DFT results

PET-OMat-S (machine-learned potential) gives K4PtP2 (space group #166) a Voigt–Reuss–Hill shear modulus of 7.73 GPa, a modulus of elasticity (Hill average) of 20.13 GPa, a stiffness matrix element C11 of 29.54 GPa, a stiffness matrix element C12 of 11.69 GPa, a stiffness matrix element C13 of 8.97 GPa and a stiffness matrix element C33 of 34.53 GPa.
HSE06@PBE gives GeSi2O6 (space group #21) (-1.6% isotropic strain within the (001) plane) a theoretical Eg^dir of 6.678 eV.
PET-MAD-S 1.6 (machine-learned potential) gives SrCdW2O8 (space group #82) a minimum optical phonon frequency ω_min at the Γ point (imaginary modes negative) of 76.06 cm⁻¹.
DFT-r2SCAN gives HfWTi3C5 (space group #160) (under 6 GPa) a density of states within about 0.2 eV of the Fermi energy of 0.214 states/eV per atom.
DFT-PBEsol gives K2SnSeTe (space group #11) (+1.5% [010] uniaxial strain) a V/N of 38 A^3/atom.
revTPSS gives Cs2IrBr5 (space group P4/mmm) (remark: doubtful) a maximum spin magnetic moment on a single atom of 0.012 Bohr magnetons.
HISS+SOC gives CsRbPdC2 (space group P3m1) a theoretical bandgap energy of 2.9 eV.
DFT (LDA) gives Sc2MnAgC (space group #123) (remark: not the ground state; doubtful) an E_form of -0.4 eV per atom.
DFT (LDA) predicts that HRhS2 (space group #31) (remark: doubtful) has an electron effective mass m* of 0.29 m_0.
DFT-r2SCAN predicts that Ti4CoAu (space group P4/mmm) has a theoretical bandgap energy of 0.0 eV.
DFT-PBEsol predicts that GdCo2Ge2 (space group #139) has a magnetization M of 0.0 Bohr magnetons per atom.
DFT (LDA) predicts that FeTi2Si2 (space group #127) has a density of states within about 0.2 eV of the Fermi energy of 0.792 states/eV per atom, a spin polarisation near the Fermi level of -18.93 % and a maximum spin magnetic moment on a single atom of 0.322 Bohr magnetons.
PBE0 predicts that CaPbTl2Se2I2 (space group #160) has a theoretical Eg^dir of 2.544 eV.
DFT-r2SCAN predicts that AgAl2Te4 (space group P-42m) has a theoretical bandgap energy of 0.0 eV.
DFT-r2SCAN predicts that TaWFe2Co8 (space group #115) (remark: doubtful) has a V/N of 12 A^3/atom.
DFT-r2SCAN predicts that Cs2TlScCl6 (space group #123) has a density of states within about 0.2 eV of the Fermi energy of 0.170 states/eV per atom.
AM05 gives YPtPO (space group #129) a density of states within about 0.2 eV of the Fermi energy of 0.358 states/eV per atom.
r2SCANh predicts that MgC2 (space group #136) (+3% isotropic strain within the (100) plane) has a theoretical bandgap energy of 3.8 eV.
PBEsol+U predicts that GdCuO3 (space group R-3c) has a magnetization M of 1.4 Bohr magnetons per atom.
r2SCAN+D3(BJ) predicts that C7H8S (space group #4) (+3.6% isotropic strain within the (010) plane) has a lattice constant a of 5.683 Å, a unit-cell edge length b of 4.632 Å, a c lattice constant of 12.90 Å, a density of 1.223 g/cm³, an avg. NN distance rNN of 1.137 Å and a smallest first-neighbour distance of hydrogen of 1.083 Å.
DFT-HSE06 gives Ti4SnSiN2 (space group P-6m2) a stiffness matrix element C33 of 327.8 GPa, a stiffness matrix element C44 of 123.8 GPa, a polycrystalline Poisson's ratio ν (Hill average) of 0.287, a longitudinal sound velocity vl (polycrystalline) of 7.236 km/s, a S-wave velocity of the polycrystalline material of 3.953 km/s and a θD from the mean sound velocity of 557.4 K.
HISS gives V3WCo2Ge3 (space group Amm2) a V/N of 13 A^3/atom.
DFT-r2SCAN gives Hf2TiIrO8 (space group #12) a smallest first-neighbour distance of iridium of 1.972 Å and a first-shell Ir bond distance (max.) of 2.053 Å.
DFT-r2SCAN predicts that δ-Pd2Al3 (+2% [1-100] uniaxial strain) has a density of states within about 0.2 eV of the Fermi energy of 0.216 states/eV per atom, an E_strain of 3.446 meV atom⁻¹ and a stress along the uniaxial loading direction (positive for tension) of 3.442 GPa.